{"compound": "Zr5Si3N", "space_group": "P-31m", "system": "neutral vacancy on the zirconium sublattice (VZr) (17-fold site), 54-atom cell", "method": "GAM", "electronic density of states near the Fermi level (within about 0.4 eV) [states/eV per atom]": 0.451}